formula	symmetry	system	functional	remark	result
ordered Mg<sub>0.25</sub>Cd<sub>0.25</sub>Zn<sub>0.5</sub>O	P2/m	neutral cadmium-on-magnesium antisite defect, supercell size: 32 atoms	GW (G0W0@PBEsol)	-	theoretical largest energy gap near the Fermi level 1.725 eV; theoretical ε(lowest unoccupied) − ε(highest occupied) 1.725 eV
Pt2Al	Pnma	(100) surface, 8.1 Å film	mBEEF	-	work function φ 4.90 eV
Hf<sub>2</sub>Zn<sub>2</sub>Ga	Cmmm	-	PBEsol	-	θ<sub>D</sub> from elastic constants 329.2 K
Co2NiSi3	P-3m1	(10-10) surface, 13.5 Å film	r2SCAN+rVV10	-	density of electronic states g(E) within roughly 0.2 eV on either side of the Fermi level 0.547 states/eV per atom
ordered Sn<sub>0.6</sub>Ge<sub>0.4</sub>	Imma	-	PBEsol	-	polycrystalline longitudinal sound velocity 3.835 km/s; transverse acoustic velocity v<sub>T</sub> in polycrystalline form 2.111 km/s; θ<sub>D</sub> from elastic constants 225.7 K
L21 Co<sub>2</sub>MnGa	-	substitutional zinc impurity at the manganese site, 1 out of 8	r²SCAN	-	a 5.698 angstrom; average distance from the dopant site to its 8 nearest neighbors 2.443 angstrom; relative change in volume per atom 0.982 %
LiYW<sub>2</sub>O<sub>8</sub>	P2/c	-	PBEsol	-	theoretical largest energy gap near the Fermi level 3.576 eV; theoretical ε(lowest unoccupied) − ε(highest occupied) 3.576 eV
Au<sub>7</sub>In<sub>6</sub>Sn<sub>2</sub>	R3	substitutional germanium impurity at the indium site (11-fold site), 1 out of 12	r2SCAN+SOC	-	density of electronic states g(E) within roughly 0.4 eV on either side of the Fermi level 0.375 states/eV per atom
CsRb3Li4Si2O8	P1	-	PBEsol+D3	doubtful: it includes the strain energy of another functional's geometry	enthalpy of mixing ΔH<sub>mix</sub> from the P-1 end members Rb<sub>2</sub>Li<sub>2</sub>SiO<sub>4</sub> and Cs<sub>2</sub>Li<sub>2</sub>SiO<sub>4</sub> -3.408 meV per atom
FeCo<sub>5</sub>Pd<sub>2</sub>	P3m1	(11-20) slab, 5.1 Å slab	EAM (force field)	-	surface energy σ 1.97 J/m²
Ba3CaRu2O9	P63/mmc	-	HSE06	not the ground state	theoretical largest energy gap near the Fermi level 1.634 eV; theoretical ε(lowest unoccupied) − ε(highest occupied) 1.634 eV; maximum spin magnetic moment on a single atom 1.158 Bohr magnetons
SrScAgSeTe<sub>2</sub>	Cmcm	(010) slab, 14.1 Å slab	r²SCAN	-	theoretical direct band gap 1.161 eV
In<sub>2</sub>S<sub>3</sub>	R-3c	substitutional gold impurity at the indium site, 1 out of 12	r²SCAN	-	a 6.539 angstrom; c 17.77 angstrom; average distance from the dopant site to its 6 nearest neighbors 2.601 angstrom; relative change in volume per atom -0.131 %
ordered Hf<sub>0.5</sub>Zr<sub>1.5</sub>AlC	P3m1	neutral missing aluminum atom (next to 6 Al and 6 Zr), supercell size: 32 atoms	optB88-vdW	-	density of electronic states g(E) within roughly 0.4 eV on either side of the Fermi level 0.451 states/eV per atom
RaSrCdSb2	Cmc21	-	PBEsol	-	transverse acoustic velocity v<sub>T</sub> in polycrystalline form 1.769 km/s; θ<sub>D</sub> from elastic constants 178.4 K
Ca2MnSbO6	C2/m	neutral O vacancy (3-fold site), 40-atom cell	PBEsol+DMFT	not the ground state	largest persistent d-electron local moment in the paramagnet 3.909 Bohr magnetons; maximum equal-time d-shell moment 3.995 Bohr magnetons